[DFT-PBEsol] Ge3SnSeTe3 (space group P4/mmm, no. 123) (remark: without LO-TO splitting): highest optical phonon frequency at Γ = 142 cm^-1
[PET-OMat-S (machine-learned potential)] Nb2WMo2 (space group I4/mmm, no. 139) (remark: without LO-TO splitting): highest optical phonon frequency at Γ = 247 cm^-1
[DFT-r2SCAN] AlSiP (space group P3m1), -3% uniaxial strain along [0001]: average volume per atom = 20 Å³ per atom
[BLYP] Ta4AuC2S (space group P-6m2, no. 187): density of states within about 0.2 eV of the Fermi energy = 0.339 states/eV per atom